HSE gives the (1 1 0) surface plane of Ta2MoPd (No. 123) (t_film = 9.1 Å) a work function of 4.53 eV.
HSE gives the (1 0 0) surface plane of Hf2PtAu (No. 11) (t_film = 10.2 Å) a work function of 3.93 eV.